Calculated properties

## aminated monoclinic HfO2(001), with 3.8 bridging NH2 and 3.8 bridging OH per nm², etch step *Hf + *OH + HF(g) → *Hf-F + H2O(g) (HF turning OH into H2O), 1.06 nm² cell
HSE06-D3(BJ)//r²SCAN+rVV10 results
remark: not checked against measurements; other bonds change too; the path doesn't form the gaseous product; the surface is metastable, as it has a lower form
reverse barrier (from the adsorbed products): 0.32 eV

## (110) surface of germanium with every outermost atom terminated by a single hydrogen atom, etch step (*Ge)(*GeH)2GeH + Br(g) → (*Ge)(*GeH)2Ge• + HBr(g) (Br• taking H), 1.36 nm² cell
HSE06-D3(BJ)//r²SCAN+rVV10 results
remark: this method missed its lab check on barriers; a barrierless path may exist; a higher saddle may lie on the way; a lower path may exist; its electronic state is in doubt; other bonds change too; semilocal DFT tends to lower or remove radicals' barriers; the etchant has already bound at the start; the saddle covers only part of the step; the saddle may be that of another motion
reverse barrier (from the adsorbed products): 0.67 eV

## OH-terminated β-Ga2O3(010) with 5.8 terminal OH/nm² plus 5.8 bridging OH/nm², reaction O-H* + Ta(NMe2)5 → O-Ta(NMe2)4* + HNMe2 (first ligand exchange), 1.37 nm² cell
ωB97M-V//r²SCAN+rVV10 results
remark: r2SCAN+rVV10 missed its lab check on barriers; other bonds change too
reverse barrier (from the adsorbed products): 0.71 eV

## O-vacancy defect near the HfO2(100) (orthorhombic)/SiO2 (amorphous) interface, 5.0 Å into the amorphous SiO2 from interface 1, total charge 0, reaction: Si-Si + a free H atom → Si• + H-Si, or a bridge of H
LC-ωPBE results
remark: one path at one site in one model; an end point may not be fully relaxed; may include a change elsewhere in the stack; more than one step, with one saddle converged; the path dips below its end; not checked against measurements
reverse barrier: 1.31 eV

## vacant O site near the boundary between a nitrided SiO2 film and the polar faces of the 4H polytype of SiC, 2.3 Å into the amorphous SiO2 from interface 1, the Si face, (0001), of 4H-SiC against nitrided SiO2, total charge +1, reaction: Si-H-Si → Si-Si + H on a nearby anion
HSE06 results
remark: one path at one site in one model; a higher saddle may be missing; the products have a lower arrangement; not checked against measurements
reverse barrier: 1.43 eV

## α-cristobalite SiO2(101) with 4.9 ≡Si-OH per nm² (one OH per surface Si bearing it), etch step (*NH)(*O)2SiF + HF(g) + NH3(g) → (*O)2SiF2···*NH2 + NH3(g) (HF adding across the Si-N back bond, with NH3 as the proton's relay; NH in place of one of the site's O neighbours), 1.63 nm² cell
ωB97M-V//r²SCAN+rVV10 with a CCSD(T) cluster correction results
remark: r2SCAN+rVV10 missed its lab check on barriers; a higher saddle may lie on the way; the saddle covers only a later part of the step; the saddle covers only part of the step
reverse barrier (from the adsorbed products): 0.29 eV

## near-interface O dangling bond back-bonded to two Hf for amorphous HfO2 on monolayer MoS2, 1.2 Å into the amorphous HfO2 from interface 1, total charge 0, reaction: O-H → bare O + H on a nearby anion
HSE06+D3(BJ) results
remark: one path at one site in one model; the products have a lower arrangement; not checked against measurements
reverse barrier: 0.29 eV
reaction energy (final less initial state): 0.56 eV

## hydroxylated α-Al2O3(0001), with 5.1 terminal OH and 5.1 bridging OH per nm², etch step *Al + *OH + HCl(g) + H2O(g) → *Al-Cl + H2O(g) + H2O(g) (HCl turning OH into H2O, with H2O as the proton's relay), 1.37 nm² cell
HSE06-D3(BJ)//r²SCAN+rVV10 results
remark: not checked against measurements; a higher saddle may lie on the way; the saddle covers only a later part of the step; the saddle covers only part of the step
reverse barrier (from the adsorbed products): 0.26 eV

## unsaturated bond on a Si atom bonded to three O atoms, close to the interface of SiO2 on Si(001), 3.1 Å into the amorphous SiO2 from interface 1, total charge 0, reaction: Si• + HF → Si-F + H
HSE06 results
remark: one path at one site in one model; the products have a lower arrangement; not checked against measurements
reverse barrier: 1.68 eV
reaction energy (final less initial state): -0.74 eV

## GaN(0001) with three Cl for every four top Ga atoms, etch step *GaCl2 + *N + HF(g) + H2O(g) → *GaCl2-F + *N-H + H2O(g), where F is shared with Ga (HF splitting its H-F bond over GaCl2 and N, with H2O as the proton's relay), 1.05 nm² cell
r²SCAN+rVV10 results
remark: not checked against measurements; a higher saddle may lie on the way; other bonds change too; the polar slab has an unscreened field; the product isn't quite the equation's; the saddle covers only a later part of the step; the saddle covers only part of the step
reverse barrier (from the adsorbed products): 1.31 eV

## bare β-Si3N4(0001) slab, etch step PF3(g) → F (on 1 Si) + PF2 (on 1 N and 1 Si) (PF3 breaking its P-F bond), 1.50 nm² cell
RPBE//r²SCAN+rVV10 results
remark: not checked against measurements; a barrierless path may exist; the path starts from an adduct; the saddle covers only a later part of the step; the saddle covers only part of the step; the surface is metastable, as it has a lower form
reverse barrier: 2.76 eV

## clean monoclinic ZrO2(001) surface, etch step *ZrF3 + HF(g) → *ZrF3-F + H (on 1 F) (HF splitting its H-F bond; once the site has reacted with 3 HF), 1.07 nm² cell
r²SCAN+rVV10 results
remark: not checked against measurements; other bonds change too; the product isn't quite the equation's; the surface is metastable, as it has a lower form
reverse barrier: 0.42 eV